- CuK2P in Cmcm, temperature: 300, doping: 20: r²SCAN's bands with HSE06's correction to the gap (without spin-orbit coupling) calculated signed gap of the bands employed (below zero for overlapping bands) 1.90 eV